Simulation summary

InGa3P3Bi (R3m, no. 160) by MACE-MPA-0 (machine-learned potential) -> min. optical phonon freq. at Γ (imag. as negative) 21.78 1/cm
intermetallic Ti3In (Pm-3m, no. 221) by PBEsol -> near-Fermi-level density of states (DOS, window half-width ≈ 0.2 eV) 1.030 states/eV per atom, Drude plasma energy ħω_p averaged over directions 3.212 eV, directionally averaged resistivity–mean free path product 13.40 10⁻¹⁶ Ω m²